Calculated properties

Ir(CH2CHCH2)3/NH3 thermal ALD process for Ir on Ir(111), doses: 10 Pa for 2 s then 100 Pa for 10 s, with 5 s purges | a mean-field microkinetic model on rev-vdW-DF2 (worse than guessing on published processes) (remark: this model missed its lab check; the precursor already loosens a ligand as it lands; the model has no sink for the precursor's carbon, so any that stays limits growth; unlimited, CVD-like growth from an endless supply of gas, with solid C favoured) | net Ir growth per cycle (300 °C) 0.43 atoms/nm² | net Ir growth per cycle (400 °C) 1.8 atoms/nm²
CH3F adsorbed on bare anatase TiO2(101), coverage 0.86 per nm², intact | r2SCAN+rVV10 (remark: not checked against measurements) | adsorption energy (negative if bound) -0.68 eV